First-principles data

| Crystal | Case | Functional | Remark | Molecular E_ads, negative for exothermic adsorption [eV] |
|---|---|---|---|---|
| a-SiO2 slab with 4.1 surface OH per nm² | HfCl4 adsorbed on a full inhibitor layer of dichlorodimethylsilane (bound by SiMe2Cl2 + H* → SiC2H6Cl* + HCl; 2.8 per nm²), less one molecule per cell,, 1.45 nm² cell | r2SCAN+rVV10 | not checked against measurements; one patch of a glass that a learned potential made; the slab has a lower form | -0.91 |